Calculations on TiNb (space group Fd-3m) with GW (G₀W₀@PBE) yield a N(E) within ~0.2 eV of E_F of 1.946 states/eV per atom and a mean carrier speed at the Fermi energy of 3.027 10⁵ m/s.